Nb2C in Pnma, (010) surface, 7.7 Å film | r2SCAN+SOC | D(E) averaged from about 0.2 eV below to about 0.2 eV above E_F 0.630 states/eV per atom